DFT-PBEsol run on CaIrPtSi2 (P4/nmm) finished: enthalpy of formation = -1.0 eV/atom
MACE-MPA-0 (machine-learned potential) run on Fe6Co2Pd3Ni (P4mm) finished: enthalpy of formation = 0.0 eV/atom
DFT (LDA) run on BaIrNiSi2 (I-4m2) (remark: doubtful: it includes the strain energy of another functional's geometry) finished: enthalpy of formation = -0.7 eV/atom
r²SCAN+D3(BJ) run on ordered InTe0.5Se0.5 (P-3m1) finished: enthalpy of formation = -0.5 eV/atom
DFT-r2SCAN run on ordered Ta1.5Nb1.5S4 (Pm) finished: enthalpy of formation = -1.2 eV/atom
DFT (LDA) run on Ti3V2N4 (C2/m) (remark: doubtful: it includes the strain energy of another functional's geometry) finished: enthalpy of formation = -2.0 eV/atom
DFT-PBEsol run on In4GaAs5 (I4/m) finished: enthalpy of formation = 0.0 eV/atom
rMS-RPBEl run on Sc3Zn4SnSi (P-6) finished: enthalpy of formation = -0.5 eV/atom
r²SCAN+rVV10 run on YNiCuSi2 (I-4m2) finished: enthalpy of formation = -0.8 eV/atom
DFT-HSE06 run on Ag4Zn3 (P6/mmm) finished: enthalpy of formation = 0.0 eV/atom
DFT-r2SCAN run on ordered Sr0.5Ca0.5PdO3 (Amm2) finished: enthalpy of formation = -1.7 eV/atom
SCAN run on Cu2HgSiS4 (I-42m) (remark: doubtful: it includes the strain energy of another functional's geometry) finished: enthalpy of formation = -0.5 eV/atom
DFT (LDA) run on ordered Au2Sn0.5Ge0.5Sb (Imma) (remark: doubtful: it includes the strain energy of another functional's geometry) finished: enthalpy of formation = 0.0 eV/atom
DFT-r2SCAN run on Co2Ru4Ni6Cu3 (C2/m) (remark: doubtful: it includes the strain energy of another functional's geometry) finished: enthalpy of formation = 0.1 eV/atom
DFT-HSE06 run on Fe3Pt2Ni (P4/mmm) (remark: doubtful: it includes the strain energy of another functional's geometry) finished: enthalpy of formation = -0.4 eV/atom
DFT-PBEsol run on YAgS2 (P-421m) finished: enthalpy of formation = -1.4 eV/atom
MACE-MPA-0 (machine-learned potential) run on Nb2FePd (P4/mmm) finished: enthalpy of formation = -0.2 eV/atom
r²SCAN+SOC run on BaCuAs (P213) (remark: doubtful: it includes the strain energy of another functional's geometry) finished: enthalpy of formation = -0.8 eV/atom
DFT-HSE06 run on Sr4Mg3Ag (P4/mmm) (remark: doubtful: it includes the strain energy of another functional's geometry) finished: enthalpy of formation = -0.1 eV/atom
LAK run on Sn6B3O9Br2Cl (R3) finished: enthalpy of formation = -1.8 eV/atom
LAK run on PdAuCu2Sn2 (Imma) (remark: doubtful: it includes the strain energy of another functional's geometry) finished: enthalpy of formation = 0.0 eV/atom
DFT-PBEsol run on CrMo2WPt4Pd4 (Pmm2) finished: enthalpy of formation = -0.2 eV/atom
DFT-PBEsol run on AcCuTeO6 (P312) finished: enthalpy of formation = -1.7 eV/atom
DFT-r2SCAN run on BaPdSe2 (Cmcm) finished: enthalpy of formation = -1.4 eV/atom